Simulation summary

* NbW3CrN5 in P3m1, No. 156, -1% equibiaxial strain in (0001): PBE magnetic moment 0.1 μ_B/atom